1. monoclinic LiMnCl$_6$ [C2/m]: rVV10 average volume per atom 22.1 Å³/atom
2. tetragonal Ni$_5$PdCu$_2$ [I4/mmm]: PET-OMat-S (machine-learned potential) average volume per atom 11.6 Å³/atom